scheelite-type SrMoO4 [I41/a] by rVV10 → E_f -2.78 eV per atom; vs expt.: formation enthalpy = -369.8 kcal/mol (298 K)
Mo2WTe6 [C2/m] by TM (remark: doubtful: it includes the strain energy of another functional's geometry) → E_f -0.11 eV per atom